Computed values

Formula, Space group, System, Theory, Result
Nb2FePtSn2, "I-42d, tetragonal", under biaxial strain of +1.5% in the (100) plane, DFT-PBEsol, lowest zone-centre optic mode frequency (negative when imaginary) 92.04 cm⁻¹
indium(III) sulfide (In2S3), "C2/m, monoclinic", -, DFT (LDA), lowest zone-centre optic mode frequency (negative when imaginary) -31.96 cm⁻¹
R-phase bismuth ferrite, -, under biaxial strain of -2% in the (0001) plane, DFT-HSE06, lowest zone-centre optic mode frequency (negative when imaginary) 84.31 cm⁻¹
Ba2Cu2In, "Immm, orthorhombic", -, DFT-r2SCAN, lowest zone-centre optic mode frequency (negative when imaginary) 52.77 cm⁻¹
Ca3YLu2Co6, "Cmmm, orthorhombic", -, PET-OMat-S (machine-learned potential), lowest zone-centre optic mode frequency (negative when imaginary) 66.52 cm⁻¹
Ta10AgAu, "C2/m, monoclinic", -, DFT-r2SCAN, lowest zone-centre optic mode frequency (negative when imaginary) 17.51 cm⁻¹
ordered Mg0.5Hg0.5Te, "Pmn21, orthorhombic", pressure: 4 GPa, DFT-HSE06, lowest zone-centre optic mode frequency (negative when imaginary) 16.34 cm⁻¹
ordered Zn0.2Cd0.8S0.2Se0.2Te0.6, "Cm, monoclinic", -, DFT-PBEsol, lowest zone-centre optic mode frequency (negative when imaginary) 32.24 cm⁻¹
CN, Pnnm, "-4.5% biaxial strain in the (010) plane, other dimensions held", DFT-r2SCAN, lowest zone-centre optic mode frequency (negative when imaginary) 385.6 cm⁻¹
K2Ba2BiSb, "P-4m2, tetragonal", -, DFT-r2SCAN, lowest zone-centre optic mode frequency (negative when imaginary) 29.41 cm⁻¹; ⟨ε∞⟩ 5.788; directionally averaged long-wavelength refractive index 2.406
CdHgZn2Se4, Cm, -, PET-MAD-S 1.6+D3(BJ) (machine-learned potential), lowest zone-centre optic mode frequency (negative when imaginary) 24.92 cm⁻¹
molybdenum diphosphide (MoP2), "Cmc21, orthorhombic", -1.5% axial strain along [100] at fixed cross-section, PET-OMat-S (machine-learned potential), lowest zone-centre optic mode frequency (negative when imaginary) 181.8 cm⁻¹